thallium(I) metaphosphate [P-42<sub>1</sub>c, #114] by r²SCAN -> volume per atom 16.1 A^3/atom